| formula | case | theory | remark | product-state length of the new O-In bond [Å] |
|---|---|---|---|---|
| InF3(01-12) facet | ligand transfer F* + Hacac → acac* + HF, which hands acac to a top In atom (originally bonded to 6 F), 1.17 nm² cell | r²SCAN+rVV10 | the product has a lower form | 2.24 |